Calculated properties

Within r2SCAN meta-GGA, Ce₄H₇N₇ (Cm) is found to have a net magnetization of 0.00 Bohr magnetons per atom.